Calculated properties

At the LAK on r2SCAN geometries level, a Zn atom (bonded to 4 O; 2.67 Å from the defect) at interstitial H (charge -1; as a hydroxyl; nearest metals Zn at 2.6 Å, Zn at 2.7 Å, In at 2.7 Å, In at 2.9 Å and Zn at 3.4 Å) in amorphous InGaZnO4 (remark: such values missed their lab check; a learned potential made the glass; it may ionize in a larger cell; metals trap two of the electrons, and in HSE06 such forms are almost never as stable as charge +1) shows a quadrupole coupling C_Q of ⁶⁷Zn of -18.6 MHz.